Calculated properties

Compound	Space group	Theory	Formation energy per atom [eV per atom]	experiment
RbFe₂O₃(OH)	Ama2, orthorhombic	GGA-PBE	-1.35	-
SrNi₅	P6/mmm, hexagonal	r²SCAN	0.02	-
Mg₃MnTe₄	Pnma, orthorhombic	r2SCAN+rVV10	-0.88	-
SrCuIO₆	P312, trigonal	r2SCAN+rVV10	-1.25	-
alpha-quartz germanium dioxide	-	GGA-PBE	-1.58	formation enthalpy = -537.6 kJ/mol (hexagonal)
NaLi₂AlF₆	R3, rhombohedral	r²SCAN	-3.42	-
KBa₂TaO₅	P4/nmm, tetragonal	r²SCAN	-2.89	-
KTcO₂F	P4/mmm, tetragonal	r²SCAN	-2.01	-